Calculated properties

r2SCAN+D3(BJ) gives monoclinic W2V2S5Te3 in Cm, No. 8 (ε_biax = +2.4% in the (100) plane, all other strains zero) a N(E) within ~0.4 eV of EF of 0.399 states/eV per atom, a strain-induced change in total energy of 14.97 meV/atom and an average in-plane stress (tensile positive) of 4.772 GPa.

PBE gives cubic V2C in Fd-3m, No. 227 (constrained to the Ti2C lattice) (remark: doubtful) a N(E) within ~0.4 eV of EF of 1.219 states/eV per atom.

optB86b-vdW predicts that W3NbS4Te4 in Pm (+2.4% biaxial strain in the (010) plane) has a N(E) within ~0.4 eV of EF of 0.352 states/eV per atom.

rev-vdW-DF2 gives orthorhombic HfSn3S8 in Cmmm, No. 65 (at 1.5 GPa) a N(E) within ~0.4 eV of EF of 0.399 states/eV per atom.